crystal & case & functional & remark & minimum Mg-Ir distance between adsorbate Mg and surface Ir [angstrom] & minimum C-Ir distance between adsorbate C and surface Ir [angstrom] & minimum Mg-O distance between adsorbate Mg and surface O [angstrom] & largest change in magnesium-carbon bond length on adsorption [angstrom] & largest Δr(C–C) upon adsorption [angstrom] & largest change in carbon-hydrogen bond length on adsorption [angstrom] \\
\hline
MgCp2 adsorbed on Ir(111), with a quarter layer of O in fcc hollows (2×2) & coverage 0.98 per nm², intact & r2SCAN+rVV10 & partly dissociated, with a bond stretched by over 18% & 2.64 & 2.19 & 1.99 & 1.190 & 0.058 & 0.020 \\